First-principles data

fluorite ceric oxide
functional: r²SCAN
lowest optical phonon at the zone centre (negative if imaginary): 267.5 cm⁻¹
mean electronic relative permittivity: 6.936
lab value: electronic permittivity 5.31 (fluorite)

S1 Se1 W1, 2D form, -2% biaxial strain in its plane
functional: PET-OMat-S (machine-learned potential)
lowest optical phonon at the zone centre (negative if imaginary): 198.7 cm⁻¹

ordered ZnS0.5Se0.5 [Pmn2_1], -0.8% biaxial strain in the (010) plane
functional: PBEsol
lowest optical phonon at the zone centre (negative if imaginary): 53.15 cm⁻¹

O4 P1 Ta1 [Cmmm]
functional: PBEsol
lowest optical phonon at the zone centre (negative if imaginary): 124.5 cm⁻¹

As1 O6 Sr2 V1 [P4/mmm]
functional: MACE-MPA-0 (machine-learned potential)
lowest optical phonon at the zone centre (negative if imaginary): -68.48 cm⁻¹

rhombohedral chromic chloride [R-3]
functional: rVV10
lowest optical phonon at the zone centre (negative if imaginary): 112.5 cm⁻¹

AuIn2Sn2 [I4/mmm]
functional: PET-OMAD-S (machine-learned potential)
lowest optical phonon at the zone centre (negative if imaginary): 31.77 cm⁻¹

As7 Ga1 In6 [R3m]
functional: PET-MAD-S 1.6 (machine-learned potential)
lowest optical phonon at the zone centre (negative if imaginary): 24.36 cm⁻¹

ordered Hf0.5Ti0.5O2 [P-42_1m], on the lattice of HfSnO4
functional: PBEsol
lowest optical phonon at the zone centre (negative if imaginary): -134.6 cm⁻¹
mean electronic relative permittivity: 6.018
long-wavelength refractive index (mean over directions): 2.453
birefringence (extraordinary less ordinary index): 0.137
lab value: Hf0.5Ti0.5O2 (orthorhombic, Pbcn): refractive index 2.08 (film, at 550 nm, as deposited, XPS Hf:Ti 0.48:0.52)

Co3 Ge1 Ni1 Si3 [R3]
functional: GFN1-xTB (tight binding)
lowest optical phonon at the zone centre (negative if imaginary): 113.3 cm⁻¹

ordered HgS0.375Se0.375Te0.25 [P3m1]
functional: LDA
lowest optical phonon at the zone centre (negative if imaginary): 11.36 cm⁻¹

As1 Ca1 P1 Pd2 [P4mm]
functional: SevenNet-l3i5 (machine-learned potential)
lowest optical phonon at the zone centre (negative if imaginary): 62.89 cm⁻¹

AlB2-type niobium diboride [P6/mmm], +2.4% biaxial strain in the (0001) plane, other dimensions held
functional: PBEsol
lowest optical phonon at the zone centre (negative if imaginary): 401.4 cm⁻¹

alpha-zirconium [P6_3/mmc], -0.5% uniaxial strain along [0001]
functional: EAM (force field)
lowest optical phonon at the zone centre (negative if imaginary): 87.52 cm⁻¹

Ga4SeS3 [P3m1]
functional: PET-OMat-S+D3(BJ) (machine-learned potential)
lowest optical phonon at the zone centre (negative if imaginary): 21.85 cm⁻¹

hexagonal tungsten silicide, -4.5% biaxial strain in the (0001) plane
functional: MACE-MPA-0+D3(BJ) (machine-learned potential)
lowest optical phonon at the zone centre (negative if imaginary): 129.5 cm⁻¹

Cl1 N1 Ni2 [P-4m2]
functional: PET-OMat-S (machine-learned potential)
lowest optical phonon at the zone centre (negative if imaginary): 120.1 cm⁻¹

fluorite-type tin(IV) oxide [Fm-3m]
functional: LDA
lowest optical phonon at the zone centre (negative if imaginary): 324.1 cm⁻¹

As1 Rb1 S1 Zn2 [I-4m2]
functional: PET-MAD-S 1.6 (machine-learned potential)
lowest optical phonon at the zone centre (negative if imaginary): 36.26 cm⁻¹

ordered Ge0.125Si0.875 [P-4m2], -3% biaxial strain in the (001) plane, other dimensions held
functional: GFN1-xTB (tight binding)
lowest optical phonon at the zone centre (negative if imaginary): 77.47 cm⁻¹

wurtzite cadmium(II) telluride [P6_3mc], +1.5% uniaxial strain along [1-100], other dimensions held
functional: PET-OMat-S+D3(BJ) (machine-learned potential)
lowest optical phonon at the zone centre (negative if imaginary): 25.96 cm⁻¹

hexagonal hafnium diboride
functional: PW91
lowest optical phonon at the zone centre (negative if imaginary): 434.2 cm⁻¹

Nb3 Re1 S8 [R3m]
functional: LDA
lowest optical phonon at the zone centre (negative if imaginary): 132.7 cm⁻¹

Se1 Te1 W1, 2D form
functional: PET-OMAD-S (machine-learned potential)
lowest optical phonon at the zone centre (negative if imaginary): 137.3 cm⁻¹